First-principles data

Mo₉Ge (P4̄m2, No. 115) / r2SCAN meta-GGA / formation energy: 0.02 eV/atom
PdMnGe₂ (P2₁/m, No. 11) / r2SCAN meta-GGA / formation energy: -0.27 eV/atom